At the r2SCAN+rVV10 level, one Al atom on suspended single-layer 1H-WS2 with one O substituting for S on the upper side (as adsorbed, bottom-side approach) (remark: the spin state depends on the k-mesh) shows an Al magnetic moment (Hirshfeld) of 0.00 μB and a total magnetisation of 1 μB.
According to r2SCAN+rVV10, lone aluminum atom on a free-standing one-layer 1T-PtSe2 membrane with one missing Se atom in the top face (at the energy maximum along the penetration reaction coordinate) (remark: the spin state depends on the k-mesh) has an Al magnetic moment (Hirshfeld) of 0.03 μB and a total magnetisation of 1 μB.
At the r2SCAN+rVV10 level, one Al atom on free-standing pristine monolayer 1H-MoSe2 (where it lands) (remark: the spin state depends on the k-mesh) shows an Al magnetic moment (Hirshfeld) of 0.00 μB and a total magnetisation of 1 μB.
At the r2SCAN+rVV10 level, one Al atom on free-standing monolayer 1T-TiS2 with two S vacancies, one in each face and as close as they can be (where it lands) (remark: the spin state depends on the k-mesh) shows an Al magnetic moment (Hirshfeld) of 0.05 μB and a total magnetisation of 5 μB.
According to r2SCAN+rVV10, lone aluminum atom on a free-standing one-layer 1T-SnS2 membrane with one missing S atom in the top face (at the energy maximum along the penetration reaction coordinate) (remark: the spin state depends on the k-mesh; the highest hop lies on one face, not in the crossing) has an Al magnetic moment (Hirshfeld) of 0.08 μB and a total magnetisation of 1 μB.
At the r2SCAN+rVV10 level, one Al atom on free-standing graphene with a 21.8° tilt boundary of pentagons and heptagons (where it lands) (remark: the spin state depends on the k-mesh) shows an Al magnetic moment (Hirshfeld) of 0.01 μB and a total magnetisation of 0.51 μB.